A surface Zn atom (bonded to 4 O; 1.3 Å below the adsorbate-free surface's top heavy atom; one of 4 alike) beside reacted InMe3 (split into C2H6In (on O) and CH3 (on Zn)) on hydroxyl-terminated wurtzite ZnO(0001) with bridging OH at a surface density of 5.6 nm⁻² (adsorbed at a surface density of 0.92 × 10¹⁴ per cm²) was studied in r²SCAN ΔSCF on r²SCAN+rVV10 geometries (remark: its lab check passed, but had no case like this; the slab has an unscreened polarization field; the slab's own field lowers the top's lines by roughly 0.2 eV against the substrate's; other products may be lower), where its Zn 2p3/2 CLS relative to the substrate component equals 0.45 eV and its initial-state part of BE(Zn 2p3/2) − BE(substrate Zn 2p3/2) equals 0.26 eV. A surface Zn atom (bonded to 4 O; 2.6 Å below the adsorbate-free surface's top heavy atom) beside intact adsorbed HfCl4 on amorphous InGaZnO4 with 6.9 OH per nm² (coverage 0.86 per nm²) was studied in PBEsol ΔSCF on r²SCAN+rVV10 geometries (remark: its lab check passed, but had no case like this; one small patch, and a learned potential made the glass; the surface is metastable, as it has a lower form; a bond of the surface opens), where its Zn 2p3/2 CLS relative to the substrate component equals -0.10 eV.